Crystal	Space group	System	Method	Remark	Result
ScCu₄Cd	F-43m, #216	+2.4% biaxial strain in the (110) plane	optPBE-vdW	-	density of states within about 0.2 eV of the Fermi energy 0.499 states/eV per atom; strain energy per atom 9.510 meV per atom; average in-plane stress (tensile positive) 4.233 GPa
Si₂Te₃S	C2, #5	-	PET-OMAD-S (machine-learned potential)	doubtful: it relaxed to a cell whose proportions differ from the given one's by over 8%	Voigt–Reuss–Hill shear modulus 12.21 GPa; Hill Young's modulus E_H 29.18 GPa; highest Γ-point phonon frequency of the simulation cell 464.8 cm-1; Poisson's ratio ν_H in the Hill approximation 0.195; polycrystalline longitudinal sound velocity 2.689 km/s; aggregate shear-wave velocity V_S 1.656 km/s